Simulation summary

formula	space group	theory	result
Al<sub>2</sub>VO<sub>4</sub>	No. 59	LDA+U, by the generalised Bloch theorem	spin-spiral energy gain over the lowest collinear state from the generalized Bloch theorem 3.8 meV per magnetic atom; spin-spiral period from the generalized Bloch theorem 16 Å
FeRu<sub>4</sub>Al<sub>3</sub>	No. 123	LDA, by the generalised Bloch theorem	spin-spiral energy gain over the lowest collinear state from the generalized Bloch theorem 0.0 meV per magnetic atom